With HSE06 hybrid DFT, we obtain for Ti8Ta6Al(0001) in R-3, No. 148 (11.2 Å thick) a DOS within ~0.2 eV of E_F of 0.831 states/eV per atom.
With PBEsol+SOC, we obtain for MnB(001) in Cmcm, No. 63 (8.8 Å thick) a DOS within ~0.2 eV of E_F of 0.425 states/eV per atom, a maximum site-projected spin moment of 2.816 Bohr magnetons and a maximum magnitude of the site-projected orbital moment of 0.018 Bohr magnetons.